| Crystal | Symmetry | Case | Method | Remark | Result |
|---|---|---|---|---|---|
| K3OBr | P4/mbm | neutral K vacancy (10-fold site), 30-atom supercell | DFT (r2SCAN) | - | mean radial displacement of the defect's first coordination shell (positive outward) 0.211 Å; displacement d_max of the most displaced host atom 0.431 Å |
| In6AlSb7 | Imm2 | neutral In vacancy (site 3 of 3), 28-atom host supercell, chemical potentials taken from the elemental phases | mBEEF | doubtful: it includes the strain energy of another functional's geometry | defect formation enthalpy ΔH_f 2.94 eV |